PBEsol gives the band of the umbrella of CH3 bonded to C (mixed with the wag of CH2 bonded to C and O; 2 modes per cell) at the reacting site after the step O-H* + SiMe3(OEt) → O-SiMe2(OEt)* + CH4 on a-SiO2 (4.1 OH/nm²) (computational cell 1.5 nm² in area) (remark: such values missed their lab check in r2SCAN+rVV10; one small patch, and a learned potential made the glass; the product may have lower forms) an intensity-weighted band center in the harmonic approximation of 1347 cm^-1.
r2SCAN ΔSCF on r2SCAN+rVV10 geometries predicts that a C atom (in C12H30N4W; bonded to 3 H and C; 4.7 Å above the adsorbate-free surface's top heavy atom; one of 3 alike) of reacted W(NtBu)2(NMe2)2 (turned into C12H31N4OW (with OH from the slab, on Hf and O)) on surface-hydroxylated m-HfO2(-111) (2.3 OH_t and 2.3 OH_br per nm²) (adsorbate coverage of 0.57 per nm²) (remark: not checked against measurements; other products may be lower) has a core-level C 1s binding-energy shift (relative to C bonded to 3 H and C in gaseous W(NtBu)2(NMe2)2) of 0.21 eV, an initial-state part of the C 1s shift (relative to C bonded to 3 H and C in gaseous W(NtBu)2(NMe2)2) of 0.96 eV and a final-state (screening) part of the C 1s shift (relative to C bonded to 3 H and C in gaseous W(NtBu)2(NMe2)2) of -0.75 eV.